First-principles data

Task: estimate the r2SCAN+rVV10 result for tetragonal KTaN2 in I-42d, tetragonal.
Answer: ΔE_f -1.13 eV per atom